Relaxed structures from a DFT study of the gas-phase ligand exchange Rh(EtCp)(chd) + AlCl3 → Rh(chd)Cl + Al(EtCp)Cl2; chd: 1,3-cyclohexadiene

They can include metastable forms and fragments. Learned potentials proposed many of the starting structures.

The reactants' complex (1 Al, 13 C, 3 Cl, 17 H and 1 Rh atoms, singlet), relaxed in ωB97X-D3(BJ):
35
pbc="F F F"
Rh -0.537 -0.416 -0.376
C 1.592 2.649 0.046
H 2.492 3.252 -0.143
H 1.167 2.349 -0.924
H 0.865 3.297 0.558
C 1.933 1.428 0.896
H 2.352 1.756 1.863
H 2.712 0.821 0.407
C 0.762 0.531 1.184
C -0.596 0.942 1.516
H -1.033 1.913 1.258
C -1.371 -0.274 1.693
H -2.431 -0.316 1.936
C -0.476 -1.374 1.642
H -0.739 -2.414 1.834
C 0.824 -0.884 1.335
H 1.731 -1.481 1.257
C -0.607 0.316 -2.333
H -0.582 1.394 -2.509
C -1.832 -0.36 -2.014
H -2.781 0.176 -1.944
C -1.659 -1.717 -1.61
H -2.529 -2.2 -1.151
C -0.704 -2.647 -2.337
H -1.197 -3.034 -3.246
H -0.509 -3.521 -1.697
C 0.608 -1.92 -2.677
H 1.465 -2.425 -2.206
H 0.802 -1.929 -3.764
C 0.564 -0.482 -2.189
H 1.521 0.052 -2.207
Al -0.466 1.491 3.614
Cl 0.564 3.34 3.518
Cl 0.593 -0.032 4.615
Cl -2.499 1.716 4.156

An intermediate (1 Al, 13 C, 3 Cl, 17 H and 1 Rh atoms, singlet), relaxed in ωB97X-D3(BJ):
35
pbc="F F F"
Rh 0.115 0.805 0.045
C -0.139 -2.923 1.682
H -0.401 -3.718 2.399
H -0.913 -2.141 1.748
H 0.814 -2.471 1.996
C -0.035 -3.475 0.256
H 0.73 -4.266 0.216
H -0.992 -3.954 -0.02
C 0.301 -2.416 -0.759
C -0.558 -1.281 -1.065
H -1.61 -1.22 -0.785
C 0.085 -0.462 -1.988
H -0.377 0.321 -2.591
C 1.421 -1.037 -2.27
H 1.776 -1.024 -3.31
C 1.438 -2.299 -1.51
H 2.283 -2.992 -1.487
C -1.765 0.832 0.947
H -2.372 -0.07 1.053
C -0.774 1.172 1.914
H -0.555 0.507 2.753
C 0.053 2.274 1.551
H 0.97 2.414 2.133
C -0.538 3.527 0.928
H -0.955 4.164 1.726
H 0.278 4.1 0.465
C -1.607 3.164 -0.121
H -2.586 3.608 0.127
H -1.325 3.56 -1.108
C -1.747 1.656 -0.232
H -2.346 1.299 -1.079
Al 2.632 0.193 -1.265
Cl 2.297 -0.159 0.863
Cl 1.732 2.183 -1.417
Cl 4.67 0.129 -1.794
